formula	space group	theory	remark	top zone-centre optical mode [cm-1]
Ca3In2As4	C2/m	DFT (PBEsol)	without LO-TO splitting	224
HgZnSTe	R3m	Stillinger-Weber (force field)	without LO-TO splitting	400
SrTiH4	R-3m	DFT (PBEsol)	without LO-TO splitting	1530
LaAlC	Cmcm	DFT (PBEsol)	without LO-TO splitting	554